Crystal & Symmetry & Case & Theory & Remark & Calculated band gap [eV] & experiment \\
\hline
rock-salt CaS & - & - & mBJ & doubtful & 0.44 & band gap 4.4 eV \\
ScY & P-6m2, No. 187 & +0.75% axial strain in the [0001] direction & rSCAN & - & 0.00 & - \\
WNbTa$_2$O$_8$ & P2/m, No. 10 & - & PW91 & - & 0.00 & - \\
Sc$_2$YLuO$_6$ & P4/mmm, No. 123 & - & GGA-PBE & - & 2.52 & - \\
HfZr3Nb2N6 & P3m1 & +1% biaxial strain in the (0001) plane & GGA-PBEsol & - & 0.00 & - \\
GaScYN$_3$ & P3m1, No. 156 & - & HSE & - & 1.82 & - \\
K3RbNa4Te4 & P-43m & - & PBE0 & - & 3.54 & - \\
BiSnSbSe$_4$ & - & two-dimensional structure & HSE03 & - & 0.75 & - \\